Task: estimate the r²SCAN result for Ba4NiBiO8 in Cmmm.
Answer: N(E) within ~0.4 eV of E_F 0.140 states/eV per atom

Q: What does r²SCAN give for GePtTa in Pnma, No. 62?
A: The N(E) within ~0.4 eV of E_F is 0.486 states/eV per atom, the isotropic shear modulus μ (Hill approximation) is 33.92 GPa, the Hill Young's modulus E_H is 96.15 GPa, the Hill-averaged Poisson ratio is 0.417, the longitudinal acoustic velocity (polycrystalline average) is 3.920 km s⁻¹ and the speed of sound (shear waves, polycrystal) is 1.477 km s⁻¹.